Formula	Space group	Case	Theory	Remark	Result
SnSSe	-	isolated sheet, uniaxial strain of +2.4% parallel to the shortest primitive vector, no Poisson relaxation	optB88-vdW	doubtful	E_vac − E_VBM 6.96 eV
BaCrSiO5	C2/c	-	DFT (r2SCAN)	-	highest spin moment of any atom 2.210 μ_B